Simulation summary

When KTe in Pbam, No. 55 ((001) biaxial strain, ε = -0.8%) is calculated with DFT-HSE06, the calculated band gap is 1.5 eV.